Within r²SCAN+SOC, CdHg<sub>3</sub>BeSTe<sub>4</sub> [Pm] (remark: doubtful: it includes the strain energy of another functional's geometry) is found to have an energy of mixing ΔE<sub>mix</sub> (reference states: Cd<sub>4</sub>BeSTe<sub>4</sub> and Hg<sub>4</sub>BeSTe<sub>4</sub>, both in space group R3m) of 6.790 meV per atom.